wurtzite ZnO (P63mc), P on O's site, net spin 0 μB at charge +5 and 1 μB at charge +4, in a metastable form at charge +5 by r2SCAN + one-dimensional multiphonon theory with HSE06 coupling (remark: it has rearranged away from the named sites; the same atoms are lower as another defect; one charge is never the lowest (negative U); an unsure charge correction; from an extrapolated curve; near or past the s-wave limit, so it only shows fast capture; such values missed their lab check badly, and real capture can be far faster) => direct nonradiative multiphonon electron capture cross section at room temperature, initial charge state +5 3.3e-11 cm²
amorphous Ga-Zn oxide (Ga:Zn = 1:1), Ga atom (neighbours O at 1.81, 1.88, 1.90 and 2.25 Å; H at 1.66 Å; nearest metal Zn at 2.75 Å; 1.66 Å from the defect) at an O vacancy holding one H (charge -1; as H on metal; the missing O was bonded to 2 Ga and 1 Zn; nearest metals Zn at 1.7 Å, Ga at 1.9 Å, Zn at 2.5 Å, Zn at 3.0 Å and Ga at 3.1 Å) by LAK ΔSCF on r2SCAN geometries (remark: not checked against measurements; a learned potential made the glass; metals trap two of the electrons; includes a lasting rearrangement of the glass; without the cell's charged background, about 0.2 eV higher per unit of positive charge) => Ga 2p XPS binding energy shift vs. the mean over Ga atoms in the defect-free film -0.10 eV
N2H4 on unpassivated, bare Pd(111), 0.95 intact molecules per nm² by rev-vdW-DF2 => shortest bond length between an N atom of the adsorbate and an Pd atom of the surface 2.11 Å
hydroxylated (-111) face of monoclinic-phase ZrO2 bearing 4.5 bridging OH groups per square nanometer, surface Zr atom (bonded to 6 O, and to O of the adsorbate; 1.2 Å below the adsorbate-free surface's top heavy atom) beside intact adsorbed benzaldehyde, adsorbed at an areal density of 0.75/nm² by PBEsol ΔSCF on r2SCAN+rVV10 geometries (remark: its lab check passed, but had no case like this; its calibration, in a metal, may not carry over; a bond of the surface opens; less sure for a transition metal in a compound) => BE(Zr 3d5/2) relative to E_vac of the surface prior to adsorption (single-line experimental calibration) 185.95 eV
a regular Si-O bond near the interface of SiO2 on Si0.75Ge0.25(001) strained to Si, 0.8 Å into the amorphous SiO2 from interface 1, total charge 0, reaction: among the atoms of Si-O + HCl, a step that breaks Cl-H and forms Si-Cl and O-H by r2SCAN+rVV10 + transition-state theory with a kT/h prefactor (remark: one path at one site in one model; a more direct path may be much lower; not checked against measurements) => log10 of the ZPE-corrected forward rate constant in s⁻¹ at 125 °C -4.7, log10 of the ZPE-corrected forward rate constant in s⁻¹ at 400 °C 2.7
Al- and W-codoped o-HfO2 (Pca2₁), Al at 12.5% and W at 6.25% of the cation sublattice, mechanically free, single SQS configuration Hf26Al4W2O64, uniform polarization flip, spacer layers turn polar and polar layers turn into spacers by r2SCAN+rVV10 => volume per cation at the transition state 33.77 Å3, calculated band-gap energy (at the transition state) 3.01 eV
reaction Hf(CH3O)(MeCp)* → Hf(MeCp)* + CH3O* on Si-terminated HfSi(210) (axes b < c < a) by harmonic transition-state theory on rev-vdW-DF2 (remark: this method missed its lab check on barriers) => lg(k_fwd/s⁻¹) at 200 °C -4.8, lg(k_fwd/s⁻¹) at 300 °C -1.7, lg(k_fwd/s⁻¹) at 400 °C 0.6, log10 of the reverse rate coefficient in s⁻¹ per surface site at 300 °C, for unit coverages of the reacting species 6.2
reaction Ti(C6H6)2* → Ti(cyclo[CCHCHCHCHCH])(C6H6)* + H* on Si-terminated C54-TiSi2(111) precovered with 5.5 I per nm², slab cell with a surface area of 1.82 nm² by r2SCAN+rVV10//rev-vdW-DF2 (remark: the same calculation in rev-vdW-DF2 missed its lab check on clean surfaces' barriers; the barrier may be too low, as DFT didn't follow the whole path; any barrier to entering the layer is left out) => ETS − E(gas-phase reactant) -0.53 eV